DFT results

Q: What does HSE06 give for Li2ScTlS2Se2 (P1) (-1.5% uniaxial strain along [010])?
A: The calculated electronic band gap is 2.5 eV.

Task: estimate the r2SCAN result for Sn2PtS3Se3 (Cm, #8) (-1% biaxial strain parallel to (001)).
Answer: calculated electronic band gap 1.1 eV